With HISS, we obtain for Cu2AgSn3Sb3 (R3, No. 146) (remark: doubtful: it includes the strain energy of another functional's geometry) a ΔE_mix vs. P3m1 CuSnSb and P3m1 AgSnSb of 17.7 meV atom⁻¹.